Simulation summary

At the HISS level, silver at a substitutional site in rhombohedral Bi (1 in 32) shows a density of states within about 0.4 eV of the Fermi level of 0.227 states/eV per atom. At the DFT-PBEsol level, Sn substituting for In in AgZnIn [P3m1] (1 in 9) shows a density of states within about 0.4 eV of the Fermi level of 0.327 states/eV per atom. According to SOGGA, a neutral vacancy on the lanthanum sublattice in La₂Zn₅Al₃ [P4̄m2] (40-atom cell) has a density of states within about 0.4 eV of the Fermi level of 0.461 states/eV per atom. At the DFT (LDA) level, zirconium incorporated on the titanium sublattice in TiS [P6₃/mmc] (1 in 18) shows a density of states within about 0.4 eV of the Fermi level of 0.643 states/eV per atom. At the DFT-HSE06 level, oxygen incorporated on the carbon sublattice (next to 4 Hf and 2 Zr) in ordered Hf₀.₄Zr₀.₆C [C2/m] (1 in 15) shows a density of states within about 0.4 eV of the Fermi level of 0.114 states/eV per atom. At the r²SCAN+D3(BJ)+SOC level, a neutral Al interstitial in AgAl7 [P4/mmm] (32-atom cell) shows a density of states within about 0.4 eV of the Fermi level of 0.329 states/eV per atom. At the r²SCAN+SOC level, Zn substituting for Al in Pt4Pd3Al [C2/m] (1 in 4) shows a density of states within about 0.4 eV of the Fermi level of 0.933 states/eV per atom. At the HSE03 level, aluminum incorporated on the cobalt sublattice in HfFeCo₄ [F4̄3m] (1 in 16) shows a density of states within about 0.4 eV of the Fermi level of 0.468 states/eV per atom, a spin polarisation near the Fermi level of -26.60 %, a net spin moment of the cell of 34.94 μB and a largest spin moment on one atom of 3.316 μB. According to DFT-PBEsol, RhCu8 [I4/mmm] has a density of states within about 0.4 eV of the Fermi level of 0.485 states/eV per atom. According to r²SCAN+rVV10, bismuth incorporated on the antimony sublattice in Pd₆SiSb₂ [P31m] (1 in 12) has a density of states within about 0.4 eV of the Fermi level of 0.319 states/eV per atom. According to DFT-HSE06, Sr₂Rh₄GeSb₃ [P4̄m2] has a density of states within about 0.4 eV of the Fermi level of 0.478 states/eV per atom. At the DFT-r2SCAN level, iridium incorporated on the cobalt sublattice (10-fold site) in ordered CoNiGe₀.₅Si₁.₅ [Pm] (1 in 8) shows a density of states within about 0.4 eV of the Fermi level of 0.322 states/eV per atom. At the DFT-r2SCAN level, Mo3Cu [Pm-3n] shows a density of states within about 0.4 eV of the Fermi level of 0.802 states/eV per atom, a shear modulus (Hill average) of 102.9 GPa, a Young's modulus (Hill average) of 271.8 GPa, an elastic constant C11 of 468.6 GPa, an elastic constant C12 of 143.4 GPa and an elastic constant C44 of 75.15 GPa. According to DFT-PBEsol, Ca substituting for Ba (next to 3 O) in Ba6IrO2 [C2/m] (1 in 18) has a density of states within about 0.4 eV of the Fermi level of 0.659 states/eV per atom. At the optPBE-vdW level, a neutral vacancy on the nitrogen sublattice (next to 3 Mg and 3 Nb) in Mg₄ZrNb₃N₈ [R3̄m] (32-atom cell) shows a density of states within about 0.4 eV of the Fermi level of 0.294 states/eV per atom. At the optB86b-vdW level, a neutral tin antisite on the germanium site in SnGeTe₃ [P3̄1m] (30-atom cell) shows a density of states within about 0.4 eV of the Fermi level of 0.357 states/eV per atom. At the BEEF-vdW level, a neutral vacancy on the scandium sublattice in Sc₂Pt₈As [P4/mmm] (33-atom cell) shows a density of states within about 0.4 eV of the Fermi level of 0.578 states/eV per atom. At the DFT-PBEsol level, a neutral vacancy on the tantalum sublattice (9-fold site) in Ta₂Si [Pnma] (24-atom cell) shows a density of states within about 0.4 eV of the Fermi level of 0.395 states/eV per atom. According to r²SCAN+rVV10, hafnium incorporated on the zirconium sublattice in ZrMoSi₄C₆ [Pmm2] (1 in 4) has a density of states within about 0.4 eV of the Fermi level of 0.177 states/eV per atom. At the SCAN+rVV10 level, phosphorus incorporated on the sulfur sublattice in 2H-TaS₂ (1 in 16) (remark: doubtful: the cells may differ in a second way, such as a distortion that only some of them made, so their differences needn't come from the stated change) shows a density of states within about 0.4 eV of the Fermi level of 0.581 states/eV per atom. According to AM05, RhAl₃ [P4₂/mnm] has a density of states within about 0.4 eV of the Fermi level of 0.225 states/eV per atom. According to HSE12, a neutral Ge-on-Si antisite (site 4 of 4) in Ge7Si4C [Cm] (36-atom cell) has a density of states within about 0.4 eV of the Fermi level of 0.028 states/eV per atom. According to rev-vdW-DF2, a neutral vacancy on the antimony sublattice (8-fold site) in Au₇Sb₃ [P1̄] (30-atom cell) has a density of states within about 0.4 eV of the Fermi level of 0.381 states/eV per atom. At the optB88-vdW level, a neutral Pt vacancy (site 1 of 5) in Mg3Pt12Ag [P4/mmm] (32-atom cell) shows a density of states within about 0.4 eV of the Fermi level of 0.777 states/eV per atom.